Task: estimate the BEEF-vdW, on RPBE's structures result for the (112) surface of Pd3Se (Cmcm).
Answer: BEEF-vdW-computed energy of adsorption for CH₃ 1.02 eV